Simulation summary

- Mg4SSeTe2 (P3m1): DFT (LDA) mean atomic volume 28.4 Å^3/atom
- CoPd3 (P4/mmm), under an applied pressure of 8 GPa: SevenNet-l3i5 (machine-learned potential) mean atomic volume 13.7 Å^3/atom
- CoPtAl (F-43m): EAM (force field) mean atomic volume 15.5 Å^3/atom
- ordered Cd0.5Hg0.5S (Pmn21): MACE-MPA-0+D3(BJ) (machine-learned potential) mean atomic volume 25.7 Å^3/atom